Simulation summary

DFT (r2SCAN) run on H at an interstitial site near the interface between (001)-oriented silicon and its SiO2 overlayer in model 2, 3.9 Å from interface 1 in a-SiO2, bonded to 1 H for q = +1 and to 1 H for q = -1 (remark: one site in one model; its rebonding leaves an atom further out short of a bond; the defect moves or rebonds away from this site; the same calculation in HSE06 missed its lab check) finished: 0/-1 trap level above the silicon valence band edge = 0.67 eV